Simulation summary

Compound  Case  Method  Remark  Result
acetylacetone (enol) adsorbed on GaN(0001), with NH2 on three in four of the top Ga atoms and NH3 on the rest  molecularly adsorbed at 0.95 per nm²  rev-vdW-DF2//r²SCAN+rVV10  not checked against measurements; the slab has an unscreened polarization field  adsorption energy, negative when adsorption is favourable -0.52 eV
MoOCl3 adsorbed on the Si-terminated (10-11) surface of hexagonal MoSi2  -  optB88-vdW//rev-vdW-DF2  the same calculation in rev-vdW-DF2 missed its lab check; some starts fell apart, so it may be short-lived  surface binding energy of the adsorbate, Eb (negative if bound) -3.17 eV; ΔE_form (ref. Mo(s), HCl(g), H2O(g), H2(g)) -3.92 eV